We ran rev-vdW-DF2 on an ordered monolayer of the alkyne C14H26 (R-C≡CH → RCC* + ½ H2, R = dodecyl) on clean Mo(110) (1-molecule cell, 4.77 molecules/nm²) and found that its gauche defect count of the molecular tails is 0 per cell, its mean number of adsorbate–substrate bonds is 6 per molecule and its mean d(C_mol–Mo_surf) is 2.22 Å.
When an ordered monolayer of the alcohol C18H38O (R-OH → RO* + H*, R = octadecyl, H* on a surface anion) on bare ($\bar{1}$11)-oriented monoclinic ZrO$_2$ surface (1-molecule cell, 2.25 molecules/nm²) is calculated with rev-vdW-DF2, the gauche defect count of the molecular tails is 0 per cell, the mean number of adsorbate–substrate bonds is 1 per molecule and the molecule–substrate bond length d(O–Zr) is 2.00 Å.
We ran rev-vdW-DF2 on an ordered monolayer of the phosphonic acid C12H27O3P (R-PO(OH)2 → RPO3* + H2, R = dodecyl) on bare Cu(111) (4.55 molecules per nm², 1 per cell) and found that its gauche defect count of the molecular tails is 0 per cell, its mean number of adsorbate–substrate bonds is 6 per molecule and its mean d(O_mol–Cu_surf) is 2.10 Å.
When an ordered monolayer of the silanetriol C4H12O3Si (O-H* + R-Si(OH)3 → O-Si(OH)2R* + H2O, R = butyl) on SiO$_2$(101) (α-cristobalite, 4.9 single Si-OH/nm²) (2-molecule cell, 4.9 molecules/nm²) is calculated with rev-vdW-DF2 (remark: the silanes aren't cross-linked), the gauche defect count of the molecular tails is 0 per cell, the mean number of adsorbate–substrate bonds is 1 per molecule and the mean d(Si_mol–O_surf) is 1.69 Å.